Calculated properties

Fe4Ni in I4/mmm, (001) surface, 14.2 Å film | DFT-PBE | WF: 3.88 eV
trigonal FeCo$_4$Ni in P3m1, no. 156, gallium replacing cobalt (Ga$_{\mathrm{Co}}$) (site 4 of 4), doped with 6.25% gallium and biaxially strained by +1% in the (0001) plane | DFT-PBE | average DOS within approximately ±0.4 eV of the Fermi level: 1.077 states/eV per atom | spin polarization near the Fermi level: -43.68 % | net magnetic moment of the simulation cell (spin only): 34.86 μ_B | maximum local spin moment: 2.362 μ_B
hexagonal ordered GaTe$_{0.5}$Se$_{0.5}$ in P$\bar{6}$m2, no. 187, neutral vacancy on the tellurium sublattice (V$_{\mathrm{Te}}$), periodic cell with 32 atoms | r²SCAN+D3(BJ) | avg. 1NN radial relaxation around the defect (+ outward, − inward): -0.260 Å | displacement d$_{max}$ of the most displaced host atom: 0.276 Å
cubic Si$_4$C$_3$Ge in P$\bar{4}$3m, no. 215, gallium replacing silicon (Ga$_{\mathrm{Si}}$), 1/32 substitution | DFT (LDA) | average DOS within approximately ±0.4 eV of the Fermi level: 0.138 states/eV per atom
trigonal ordered In$_{0.5}$Ga$_{0.5}$As in P3m1, no. 156, germanium replacing arsenic (Ge$_{\mathrm{As}}$) (next to 3 Ga and 1 In), 1/18 substitution | PBE+D3(BJ) | computed energy gap between occupied and unoccupied states: 0.000 eV
WRuIr2O8 in P2/m | PET-OMat-S (machine-learned potential) | volume: 11.2 Å³ per atom
orthorhombic TaNbAsP in Imm2, no. 44 | DFT (LDA) | average DOS within approximately ±0.4 eV of the Fermi level: 0.219 states/eV per atom | polycrystalline shear modulus in the Voigt-Reuss-Hill approximation: 115.5 GPa | Young's modulus (Voigt–Reuss–Hill average): 292.1 GPa
CsKBr2 in P-3m1 | DFT-PBEsol | volume: 40.2 Å³ per atom
hexagonal Os in P6$_3$/mmc, no. 194 | RPBE | average DOS within approximately ±0.4 eV of the Fermi level: 0.608 states/eV per atom
Na3BSeS2 in C2/c | DFT-r2SCAN (remark: doubtful) | m$_h$* (harmonic average over directions): 1.738 m_0
WP2 in C2/m, neutral W vacancy, 36-atom cell | DFT-r2SCAN | avg. 1NN radial relaxation around the defect (+ outward, − inward): -0.040 Å | displacement d$_{max}$ of the most displaced host atom: 0.176 Å
epsilon-Ag$_3$Sn, (100) face, film thickness 12.2 Å | RPBE | average DOS within approximately ±0.2 eV of the Fermi level: 0.275 states/eV per atom
tetragonal ordered Ge$_{0.25}$Si$_{0.75}$ in P$\bar{4}$m2, no. 115, neutral germanium antisite on the silicon site (Ge$_{\mathrm{Si}}$) (next to 4 Si), 32-atom cell, Ge-rich growth conditions | revPBE (remark: doubtful: it includes the strain energy of another functional's geometry) | ΔE$_f$: 0.18 eV
tetragonal V$_2$CN in P4/mmm, no. 123 | MACE-MPA-0 (machine-learned potential) | volume: 8.8 Å³ per atom
AlB2N3 in I-4m2, (100) surface, 8.1 Å film | PBEsol+D3 | ionization potential: 5.42 eV
monoclinic SrSiN$_2$ in P2$_1$/c, no. 14, (010) face, film thickness 10.9 Å | SCAN | EA: 1.26 eV
Ruddlesden–Popper Cs2CdCl4 in I4/mmm, (100) surface, 13.4 Å film | PW91 (remark: doubtful: it includes the strain energy of another functional's geometry) | E$_{surf}$: 0.15 J/m2
orthorhombic Nb$_4$TaC$_3$N$_2$ in Amm2, no. 38 | DFT (LDA) (remark: doubtful: it includes the strain energy of another functional's geometry) | heat of formation: -0.77 eV per atom
InGaAl2O6 in R3, Pb substituting for Al (site 2 of 2), 1 in 8 | DFT-r2SCAN | net magnetic moment of the simulation cell (spin only): 1 μ_B | maximum local spin moment: 0.250 μ_B
tetragonal ordered AlAs$_{0.5}$P$_{0.5}$ in P$\bar{4}$m2, no. 115 | GFN1-xTB (tight binding) | volume: 21.4 Å³ per atom
trigonal CrPtTe$_2$ in P$\bar{3}$m1, no. 164, (11$\bar{2}$0) face, film thickness 8.3 Å | PET-OMat-S (machine-learned potential) | E$_{surf}$: 0.34 J/m2
tetragonal SrAl$_4$ in I4/mmm, no. 139, neutral vacancy on the aluminum sublattice (V$_{\mathrm{Al}}$) (5-fold site), 25-atom cell, Sr-rich growth conditions | LAK (remark: doubtful: it includes the strain energy of another functional's geometry) | ΔE$_f$: 0.89 eV
rhombohedral Zr$_2$CO in R$\bar{3}$m, no. 166, neutral vacancy on the zirconium sublattice (V$_{\mathrm{Zr}}$), 28-atom supercell, elemental reference states | MACE-MPA-0 (machine-learned potential) | ΔE$_f$: 2.80 eV
orthorhombic HfGe$_2$SiO$_8$ in Cmmm, no. 65, neutral vacancy on the oxygen sublattice (V$_{\mathrm{O}}$) (next to 2 Ge and 1 Si), periodic cell with 24 atoms | HSE06@PBE | computed largest gap near E$_F$: 2.141 eV | computed energy gap between occupied and unoccupied states: 2.141 eV
C15 YAl$_2$, neutral vacancy on the yttrium sublattice (V$_{\mathrm{Y}}$), 24-atom cell, Al-rich growth conditions | WC (remark: doubtful: it includes the strain energy of another functional's geometry) | ΔE$_f$: 0.62 eV
CaMg2Bi2, (11-20) film, about 10 Å thick | DFT-PBE | EA: 3.48 eV
hexagonal GeC in P$\bar{6}$m2, no. 187, neutral vacancy on the germanium sublattice (V$_{\mathrm{Ge}}$), periodic cell with 36 atoms | DFT-HSE06 | computed energy gap between occupied and unoccupied states: 0.034 eV
monoclinic TiTa$_2$W$_3$ in P2/m, no. 10, (100) face, film thickness 8.4 Å | DFT-PBEsol (remark: doubtful: it includes the strain energy of another functional's geometry) | E$_{surf}$: 3.37 J/m2
4H-SiC in P6$_3$mc, no. 186, (10$\bar{1}$0) face, film thickness: 8.0 Å, termination: H | DFT-r2SCAN | ionization potential: 5.23 eV
orthorhombic MoPt$_2$ in Immm, no. 71, neutral platinum antisite on the molybdenum site (Pt$_{\mathrm{Mo}}$), 27-atom cell, Pt-rich growth conditions | DFT-r2SCAN | ΔE$_f$: -0.11 eV
trigonal TaMoS$_2$Se$_2$ in P3m1, no. 156, phosphorus replacing sulfur (P$_{\mathrm{S}}$) (next to 3 Mo), doped at 1 in 8, biaxially strained by -1.5% in the (0001) plane | PBE+D3(BJ) | unit cell dimension a: 3.241 Å | c-axis lattice parameter: 12.26 Å | average nearest-neighbor distance at the 3-coordinate dopant site: 2.407 Å | volumetric strain based on volume per atom: -1.178 %
trigonal WSSe in P$\bar{3}$m1, no. 164, two-dimensional (2D) nanosheet, 3-layer-thick film | PBE0@PBE (remark: doubtful) | ionization potential: 5.82 eV